Simulation summary

## gaseous cyclohexanone
binary-encounter-Bethe (BEB) theory on Hartree-Fock orbitals with an ωB97M-V threshold results
remark: not checked against measurements
electron energy at the ionization cross section maximum: 81 eV

## am-SiO$_{2}$ with a surface OH concentration of 4.1 per nm², C atom (in a molecule with no bond to the surface; bonded to H and 2 N; C-N 1.33 Å) of intact adsorbed 1,2,4-triazole, surface concentration Γ = 0.69 nm⁻²
PBEsol ΔSCF on r2SCAN+rVV10 geometries results
remark: not checked against measurements; one small patch, and a learned potential made the glass; the surface is metastable, as it has a lower form
core-level C 1s binding-energy shift (relative to C bonded to H and 2 N in gaseous triazole, 1.32 and 1.34 Å from its heavy neighbours): 0.06 eV

## amorphous HfO$_{2}$ film surface with an areal OH density of 6.7/nm², reaction O-[C5H13O2Si]* + HfCp2Me2 → O-Hf(C5H5)2Me* + [C5H13O2Si]Me* (HfCp2Me2 = bis(cyclopentadienyl)dimethylhafnium) at a full inhibitor layer of trimethoxy(propyl)silane (bound by Si(nPr)(OMe)3 + H* → SiC5H13O2* + CH4O; 2.5 per nm²), less one molecule per cell,, slab cell with a surface area of 1.19 nm²
rev-vdW-DF2//r2SCAN+rVV10 results
remark: not checked against measurements; an unconfirmed saddle; one patch of a glass that a learned potential made
TS energy relative to separated reactants: 1.34 eV
activation barrier from the adsorbed state: 2.25 eV

## reaction NH3* → NH2* + H* on Si-terminated ZrSi2(021) (axes c < a < b)
rev-vdW-DF2 results
TS N···H distance (bond cleavage): 1.37 Å
modulus of the imaginary harmonic frequency of the transition structure on a rigid slab: 1278 cm^-1
net adsorbate charge at the transition state from Bader analysis: -0.41 e
change in forward activation energy on including zero-point energy: -0.18 eV

## hydrogen–vacancy complex (one H in V_O) in amorphous InGaZnO$_{4}$ quenched at a rate of 270 K ps⁻¹, Fermi level at the conduction band minimum (CBM), statistics over 23 possible electron trap sites
HSE results
remark: a learned potential made the glass; not checked against measurements
percentage of sites with q = +1 as the lowest-energy charge state: 91 %
percentage of sites with q = 0 as the lowest-energy charge state: 4 %
percentage of sites with q = -1 as the lowest-energy charge state: 4 %

## gaseous MoCp(allyl)(CO), name: (allyl)(carbonyl)(cyclopentadienyl)molybdenum
ωB97M-V//ωB97X-D3(BJ) results
remark: not checked against measurements
VDE (anion): 1.56 eV

## polar orthorhombic (Pca21) HfO2 with Gd on 12.5% of the cation sites and Ta on 12.5% of the cation sites, stress-free, one quasi-random Hf24Gd4Ta4O64 cell
r2SCAN+rVV10 results
cell volume per cation: 33.73 Å³
average polar distortion amplitude per anion, measured from the fluorite positions: 0.286 Å

## tungsten silicide (WSi$_{2}$), [1$\bar{1}$0] step on the (110) surface, C11b structure, unreconstructed, one layer high, from the vicinal (2 2 -1) surface with terraces 15.6 Å wide, second lowest-energy edge termination in PBEsol at midway chemical potentials, whose least coordinated atom is Si with 5 neighbours, stoichiometric
r2SCAN+rVV10 on rescaled PBEsol geometries results
remark: this method missed its lab check
energy to form one repeat length of step edge: 567 meV
step energy per unit length: 125.0 meV/Å

## pristine ruthenium (0001) substrate, Si atom (in SiH; bonded to H, and to 3 Ru of the surface; one of 2 alike) of reacted Si2H6 (split into H2Si2 (on Ru) and 4 × H (on Ru)), surface concentration Γ = 0.99 nm⁻²
PBEsol ΔSCF on r2SCAN+rVV10 geometries results
remark: not checked against measurements; other products may be lower
Si 2p3/2 binding energy shift with respect to Si bound to 3 H and another Si in gaseous Si$_{2}$H$_{6}$ (adsorbate-free surface's work function added): -1.96 eV

## sulfur on the aluminum sublattice at the (113)[1$\bar{1}$0] symmetric tilt CSL boundary (Σ = 11) in the L1_2 phase of Al$_{3}$Sc, one segregated atom for every 1.11 nm² of boundary
GGA-PBEsol results
remark: not checked against measurements
energy of the solute at its most stable segregation site minus that on a substitutional site in bulk Al$_{3}$Sc: -0.85 eV

## cyclo[CH(SiCl)CHCHCHCH] adsorbed on Sc/Si-terminated ScSi(010) (axes c < a < b)
r2SCAN+rVV10//rev-vdW-DF2 results
remark: the same calculation in rev-vdW-DF2 missed its lab check; the program warned about an electronic state; some starts fell apart, so it may be short-lived
E$_{form}$ using HCl, SiH$_{4}$, CH$_{4}$ and H$_{2}$ gases as references: 5.35 eV

## dissociation of adsorbed CH$_{3}$C(O)CHCHCHCHCH into adsorbed CH$_{2}$C(O)CHCHCHCHCH and H on Mo(110)
optB88-vdW//rev-vdW-DF2 results
remark: not checked against measurements
ΔE$_{rxn}$ (species adsorbed separately): -0.59 eV